Computed values

TiTe4 in P4/mcc by r2SCAN → shear elastic modulus 22 GPa, modulus of elasticity 54 GPa
GeSi17C18 in Pm, no. 6, (010) face, against: water by HSE06, as a correction to r2SCAN+rVV10 → HSE06-calculated ionization energy (IE) 6.25 eV, electron affinity (EA) from the HSE06 hybrid functional 3.21 eV
RbAg2AsS4 in P3121, no. 152 by r2SCAN+rVV10 → volume 25 Å³/atom
Rb3CrSe4 in Pnma, no. 62, (001) face by r2SCAN+rVV10 → E_surf 0.3 J/m^2
Ba3SrTh4O12 in R3c, neutral O vacancy by r2SCAN → net moment change per monovacancy (ΔM_vac) 0.00 Bohr magnetons
NbPt2Zn in I4/mmm by r2SCAN → volume 15 Å³/atom
SrGa2P2 in R-3m by r2SCAN+rVV10 → density 4.34 g/cm³, energy relative to the most stable decomposition products 13 meV/atom, cohesive energy (E_coh) 3.81 eV/atom
LaTa2Ru3 in P4/mmm by r2SCAN → heat of formation -0.4 eV/atom
Ho2Sn2O7 in Fd-3m, no. 227 by r2SCAN+rVV10 → density 8.20 g/cm³, energy relative to the most stable decomposition products -66 meV/atom
Mg4InSbTe4 in Cm, no. 8 by HSE06 → magnetic moment per atom 0.0 Bohr magnetons per atom
CaMgHf2O6 in R-3, no. 148 by HSE06 → theoretical Eg 6.7 eV
TlCa7YCu7F32 in P2 by r2SCAN+U → volume 14 Å³/atom
TlCuZn12S14 in P1, no. 1 by r2SCANh → theoretical E_gap with SO coupling 1.77 eV, density 4.47 g/cm³, energy relative to the most stable decomposition products 12 meV/atom
ZrSiSb in Pnma, no. 62 by r2SCAN → heat of formation -0.6 eV/atom
Ga15BiAs16 in I-43m by r2SCAN → magnetic moment per atom 0.0 Bohr magnetons per atom
MnSn in P63/mmc, no. 194 by r2SCAN (remark: the magnetic order is undecided) → maximum magnetic moment on an individual atom 3.61 Bohr magnetons, magnetisation μ0M 0.91 T, modulus of the electron spin polarization P(EF) 4 %, energy advantage of parallel spin alignment over the best alternative arrangement 0.0 meV per magnetic atom
Cd2SnGeP4 in I-4, no. 82, neutral cadmium vacancy defect by r2SCAN → net moment change per monovacancy (ΔM_vac) 0.00 Bohr magnetons
Sn12Ge11SeO48 in P2/m, no. 10 by B3LYP → heat of formation -1.5 eV/atom
Ag2S in P212121, no. 19, (111) face by r2SCAN → r2SCAN-calculated energy of nondissociative adsorption of H2 -0.07 eV
ErPt in Cmcm, no. 63 by r2SCAN → bulk modulus B 118 GPa
Ba4Te3 in Pm-3m, no. 221 by r2SCAN+rVV10 → volume 48 Å³/atom
Ca6HgSn2Te9 in P-31m, (0001) surface by r2SCAN → E_surf 0.2 J/m^2
Mg3CdO4 in Cmmm, no. 65, (021) face by r2SCAN → E_surf 0.9 J/m^2
KPd2GaSe4 in P4/nmm, no. 129 by HSE06 → theoretical smallest valence-to-conduction band separation at the same k-point 1.42 eV, theoretical E_gap with SO coupling 1.10 eV, density 4.93 g/cm³, energy relative to the most stable decomposition products 102 meV/atom